non-crystalline Ga2O3, Ga atom (bonded to 4 O; 3.91 Å from the defect) at interstitial H (charge -1; as H on metal; nearest metals Ga at 1.5 Å, Ga at 1.9 Å, Ga at 2.9 Å, Ga at 3.2 Å and Ga at 3.3 Å) / r2SCAN (remark: not checked against measurements; a learned potential made the glass; usually not the lowest form at this charge; without the cell's charged background, about 0.2 eV higher per unit of positive charge; with the core hole its sign may differ) / Ga 1s XPS binding energy shift (initial-state approximation) referenced to the mean of all Ga sites in the defect-free film: 0.09 eV / initial-state chemical shift of the Ga 1s XPS binding energy from the same atom's defect-free value: -0.07 eV
MnCl2 bulk phase (R-3m), etch reaction MnCl2(s) + TMEDA(g) → MnCl2(TMEDA)(g) (TMEDA = tetramethylethylenediamine) / RPBE//r2SCAN+rVV10 (remark: only r2SCAN+rVV10 has a lab check's verdict) / overall reaction energy per atom removed: -0.37 eV